monoclinic OsInCa$_2$O$_6$ (No. 14), at 300 K | r2SCAN | percentage ratio of third-order to harmonic forces under classical thermal sampling 16 | Γ$_{4ph}$ as a percentage of Γ$_{total}$ for heat-carrying phonons 10 | wave-like tunneling share of κ$_L$ in percent 9
monoclinic AuAgBaGeS$_4$ (No. 5) | r2SCAN+rVV10 | frequency of the highest phonon mode 414 cm⁻¹ | maximum longitudinal phonon frequency at the Gamma point 414 cm⁻¹ | mean vibrational frequency 176 cm⁻¹ | Debye temperature from the mean lattice vibrational frequency 337 K | largest frequency gap in the phonon band structure 25 cm⁻¹ | zero-point energy 32.7 meV atom⁻¹